DFT results

Q: What does HSE06 give for CdZn₄Te₅ in I4̄?
A: The computed band-gap energy is 2.06 eV.